Simulation summary

* Mg2Al2Se5 (space group No. 164): r2SCAN+rVV10 bulk modulus 37.5 GPa
* CuPtSbSe3 (space group P212121): DFT (r2SCAN) bulk modulus 50.0 GPa
* Ba6PdAs (space group P-31c): DFT (r2SCAN) bulk modulus 13.6 GPa
* ScRu2B3 (space group No. 63): DFT (r2SCAN) bulk modulus 256 GPa
* C16H12N2O5Zn (space group No. 4): r2SCAN+rVV10 bulk modulus 11.9 GPa
* Ba6Si2Sb (space group Immm): DFT (r2SCAN) bulk modulus 18.8 GPa
* HfSeS (space group No. 11): r2SCAN+rVV10 bulk modulus 27.3 GPa
* Ba5Bi3O11 (space group Amm2): DFT (r2SCAN) bulk modulus 72.7 GPa